bulk MgF2 (P42/mnm), etch reaction MgF2(s) + NH3(g) → MgF(NH2)(g) + HF(g)
functional: RPBE//r²SCAN+rVV10
remark: only r2SCAN+rVV10 has a lab check's verdict
overall reaction energy per atom removed: 4.33 eV

MgCl2(10-14), reaction Mg* + 2 Cl* + 2 Hdmae(g) → Mg vacancy + Mg(dmae)2(g) + 2 HCl(g) (dmae = 2-dimethylaminoethoxide) at a top Mg atom (originally bonded to 5 Cl), 1.56 nm² slab cell
functional: r²SCAN+rVV10
remark: this method missed its lab check on which materials etch
overall reaction energy per atom removed: 3.63 eV

MnCl2(s) (R-3m), etch reaction MnCl2(s) + iPrOH(g) → MnCl(OiPr)(g) + HCl(g)
functional: rev-vdW-DF2//r²SCAN+rVV10
remark: only r2SCAN+rVV10 has a lab check's verdict
overall reaction energy per atom removed: 2.58 eV

bare bixbyite Y2O3(111), reaction Y* + 3 HCl(g) + en(g) → Y vacancy holding 3 H + YCl3(en)(g) (en = ethylenediamine) at a top Y atom (originally bonded to 5 O), 1.94 nm² cell
functional: r²SCAN+rVV10
remark: not checked against measurements
overall reaction energy per atom removed: -2.65 eV

SnF4(001), reaction Sn* + 4 F* + CH3CN(g) → Sn vacancy + SnF4(CH3CN)(g) at a top Sn atom (originally bonded to 6 F), 1.65 nm² slab cell
functional: ωB97M-V//r²SCAN+rVV10
remark: not checked against measurements
overall reaction energy per atom removed: 3.50 eV

fluorinated monoclinic HfO2(-111) surface at a F coverage of 18.3 nm⁻², reaction Hf* + 4 F* + 2 CH3COOH(g) → Hf vacancy + HfF2(CH3COO)2(g) + 2 HF(g) at a top Hf atom (originally bonded to 6 F; already out on the surface, 6.3 Å from its lattice site), on a reconstructed surface, cell area 1.31 nm²
functional: ωB97M-V//r²SCAN+rVV10
remark: r2SCAN+rVV10 missed its lab check on which materials etch; the surface has many rebuilt forms, and lower ones may exist; the surface is metastable, as it has a lower form
overall reaction energy per atom removed: 2.59 eV

InF3(01-12), reaction In* + 3 F* + 2 CH3CN(g) → In vacancy + InF3(CH3CN)2(g) at a top In atom (originally bonded to 6 F), 1.17 nm² slab cell
functional: ωB97M-V//r²SCAN+rVV10
remark: not checked against measurements
overall reaction energy per atom removed: 3.11 eV

α-AlF3(01-12) at its sixfold site, reaction Al* + 3 F* + 3 H(Me2amd)(g) → Al vacancy + Al(Me2amd)3(g) + 3 HF(g) (Me2amd = N,N'-dimethylacetamidinate) at a top Al atom (originally bonded to 6 F), 1.92 nm² cell
functional: ωB97M-V//r²SCAN+rVV10
remark: r2SCAN+rVV10 missed its lab check on which materials etch
overall reaction energy per atom removed: 6.47 eV